Computed values

## InGa5B2Sb8 in R3m, -2% strain applied along the [11-20] axis
PBEsol results
lowest optical phonon at the zone centre (negative if imaginary): 22.30 cm⁻¹

## SrCaPb2O6 in Pmc21
HSE06 results
lowest optical phonon at the zone centre (negative if imaginary): 63.58 cm⁻¹

## Cr3Si-type Ti3Pt, +2% equibiaxial strain in (111)
MEAM (force field) results
lowest optical phonon at the zone centre (negative if imaginary): 98.34 cm⁻¹

## ZnY2F8 in C2/m
r2SCAN results
lowest optical phonon at the zone centre (negative if imaginary): 107.0 cm⁻¹